compound  space group  system  method  remark  result
β-Si3N4  P63/m  Ir on Si's site, net spin 1 μB at charge -4 and 0 μB at charge -5  DFT-HSE06  an unsure charge correction; such values missed their lab check  emission width at 0 K (hole capture at charge -5) 0.51 eV
m-HfO2  -  interstitial ruthenium, spin magnetic moments of 2 and 1 μB in charge states +2 and +1, respectively  DD-r2SCAN  the spin is unsure; the host also self-traps holes; such values missed their lab check  emission width at 0 K (hole capture at charge +1) 0.52 eV
4H-SiC  P63mc, no. 186  vacancy–vacancy complex (V_Si–V_C), at the h site of Si and the k site of C, spin moment 1 μB in charge state +1 and 2 μB in charge state 0  DFT-r2SCAN  the spin is unsure; may be a broken-symmetry spin state; such values missed their lab check  emission width at 0 K (electron capture at charge +1) 0.33 eV